Simulation summary

Crystal; System; Method; Remark; Vertical level above valence band of Si0.75Ge0.25 (charge 0 to +1) [eV]; Relaxation energy after the vertical transition (charge 0 to +1) [eV]; Mass-weighted displacement ΔQ between the charge states (+1/0) [amu^½ Å]
H_i near the SiO2/Si0.75Ge0.25(001) interface, Si0.75Ge0.25 coherently strained to Si; 0.6 Å deep in the amorphous SiO2 measured from interface #1, number of Si bonds 1 for charge +1 e and 1 for charge -1 e; HSE06; "one site in one model; includes a wider rearrangement of the stack; its rebonding leaves an atom further out short of a bond; this method missed its lab check; includes rebonding"; 0.11; 0.53; 4.0